Computed values

[HSE06 hybrid DFT] interstitial oxygen near the interfaces of a HfO2/SiO2 bilayer dielectric on Si(110), 4.1 Å into the amorphous HfO2 from interface 3, the second interface of SiO2 with HfO2, bonded to 2 Hf + 1 O at charge 0, bonded to 3 Hf at charge -2 (remark: one site in one model; one charge is only metastable; the defect moves or rebonds away from this site; its depth differs with its charge; this method missed its lab check): 0/-2 trap level above the silicon valence band edge = -1.44 eV, distance of the (0/-2) trap level below EC of Si = 2.57 eV, E(0/-2) − EV, with EV of amorphous HfO2 = 1.26 eV, E_CBM(a-HfO2) − ε(0/-2) = 4.29 eV, E(0/-2) − EV, with EV of amorphous SiO2 = 1.80 eV, E_CBM(a-SiO2) − ε(0/-2) = 5.67 eV
[HSE06 hybrid DFT] oxygen vacancy close to the interface between nitrided SiO2 and Si(110), site in the amorphous SiO2 film, 3.4 Å off interface 1, CN = 2 (Si) (remark: one site in one model; one charge is only metastable; this method missed its lab check): +2/0 trap level above the silicon valence band edge = -0.70 eV, distance of the (+2/0) trap level below EC of Si = 1.83 eV, E(+2/0) − EV, with EV of amorphous SiO2 = 2.83 eV, E_CBM(a-SiO2) − ε(+2/0) = 4.64 eV, +1/0 trap level above the silicon valence band edge = -1.45 eV, distance of the (+1/0) trap level below EC of Si = 2.58 eV